Simulation summary

With hybrid DFT (HSE06), we obtain for tetragonal W2ZrTa3 (P4/mmm) (+1% uniaxial strain along [001]) a min. optical phonon freq. at Γ (imag. as negative) of 49.40 cm⁻¹.
Calculations on rhombohedral CdAuNiSr (R3m) with DFT-PBEsol yield a compression modulus of 53 GPa.
Calculations on rhombohedral Bi2PbS4 (R-3m) with rVV10 (remark: without LO-TO splitting) yield an ω_max(Γ) of 243 cm⁻¹.
With hybrid DFT (HSE06), we obtain for Ba2InSn3 (Cm) (remark: doubtful: it relaxed to a cell whose proportions differ from the given one's by over 8%) a theoretical E_gap of 0.00 eV.
Calculations on hexagonal AgRbS (P-6m2) with MACE-MPA-0 (machine-learned potential) yield a C44 of 13.64 GPa, a polycrystalline Poisson's ratio ν (Hill average) of 0.276, a polycrystalline longitudinal elastic wave velocity v_l of 3.509 km s⁻¹, a polycrystalline shear wave velocity of 1.951 km s⁻¹ and a Debye temperature from elastic constants of 212.7 K.
With evGW0@r²SCAN, we obtain for K2AgRhH6 (P-3m1) (on the lattice of Rb2AgRhH6) a theoretical E_gap of 4.48 eV.
Calculations on monoclinic CsHF (C2/m) with PBEsol+D4 yield an E_form of -1.79 eV/atom.
With PBEsol+DMFT, we obtain for orthorhombic MoTa2 (Cmcm) a largest long-lived d-shell local moment in the paramagnetic state of 0.000 μ_B, a largest unscreened (instantaneous) d-shell local moment of 1.712 μ_B and a QP mass enhancement of 1.031.